Computed values

| Compound | Case | Method | Remark | Result |
|---|---|---|---|---|
| a free-standing (110) film of 10 cation layers cut from zinc blende (F-43m) AlN | indexed on a 4.4 × 4.4 × 4.4 Å cell, 2×2 cell, with 3 H2O taken up on each face per 54 Å² cell | r²SCAN on r²SCAN+rVV10 geometries | not checked against measurements | energy relative to the bulk wurtzite (P63mc) phase and free H2O at 0 K -41.9 meV per cation; energy of the crystal that it was cut from relative to the bulk wurtzite (P63mc) phase 48.1 meV per cation |
| (10-10)-cut slab of B4 (wurtzite, P63mc) GaN with 6 cationic layers and vacuum on both sides | 2×1 in-plane cell, uptake of 2 H2O per face per 33 Å² | r²SCAN on r²SCAN+rVV10 geometries | not checked against measurements | energy relative to the bulk wurtzite (P63mc) phase and free H2O at 0 K -90.8 meV per cation |
| (11-20)-cut slab of B4 (wurtzite, P63mc) ZnO with 10 cationic layers and vacuum on both sides | with 4 adsorbed H2O per face in a 29 Å² surface unit cell | LDA on r²SCAN+rVV10 geometries | not checked against measurements | energy relative to the bulk wurtzite (P63mc) phase and free H2O at 0 K -286.5 meV per cation |